- rhombohedral VTe₂H (R3m), Nb at the vanadium position (Nb_{V}), 1 in every 13 substituted: rVV10 substitutional energy -0.78 eV
- ZrSeTe, neutral Te antisite on the Se site (Te_{Se}) in a sheet, 48-site supercell: BEEF-vdW work function φ 5.13 eV
- trigonal NbTaTi (P3m1), neutral Ta antisite on the Nb site (Ta_{Nb}), 27-site supercell: HSE06 hybrid DFT density of states within about 0.4 eV of the Fermi energy 1.069 states/eV per atom
- orthorhombic CuZnMg₅Ca (Imm2): DFT (PBEsol) density of states within about 0.4 eV of the Fermi energy 0.470 states/eV per atom, frequency of the highest optical mode at Γ in the computed cell 282.6 cm^-1
- rhombohedral Al₃In₂Sc₂N₇ (R-3m): HSE06 hybrid DFT (remark: doubtful: it includes the strain energy of another functional's geometry) heat of formation -1.00 eV/atom
- Zr2TiO6 (P42/mnm), (100) surface, 7.1 Å film: DFT (PBEsol) calculated electronic band gap 2.73 eV
- monoclinic Co₂La₂Ge₂N(010) (C2/m), 5.9 Å slab: DFT-LDA work function φ 3.80 eV
- wurtz-stannite CdAg₂SiS₄, vanadium at the Cd position, 1 in every 4 substituted: MACE-MPA-0+D3(BJ) (machine-learned potential) substitutional energy 0.63 eV
- tetragonal Ga₂CuIr₂FeHf₂ (P-4m2), neutral Ir vacancy (V_{Ir}) (site 1 of 2), 32-site supercell: r2SCAN meta-GGA average outward displacement of the defect's nearest neighbors -0.091 Å, largest displacement of a host atom 0.143 Å
- fluorite CaF₂(311), 11.4 Å slab: DFT (PBEsol) E_surf 1.00 J m⁻² [experiment: CaF2 (Fm-3m): surface energy 0.45 J/m² (experimental)]
- T′-phase CuLa₂O₄, Se at the Cu position (Se_{Cu}), 1 in every 5 substituted: HSE06 hybrid DFT density of states within about 0.4 eV of the Fermi energy 0.091 states/eV per atom
- hexagonal NiCoRu₂(11-20) (P-6m2), 3.9 Å slab: DFT (PBEsol) ⟨d_NN⟩ 2.386 Å, separation of the film's two opposite outermost atomic planes 2.415 Å, shortest nearest-neighbor distance 2.325 Å